Within MACE-MPA-0 (machine-learned potential), ScSbO4 (P21/c) is found to have a mean atomic volume of 12.2 A^3/atom.
Within r2SCAN meta-GGA, Zr2Pd2AlSb (I-42d, No. 122) is found to have a mean atomic volume of 20.6 A^3/atom.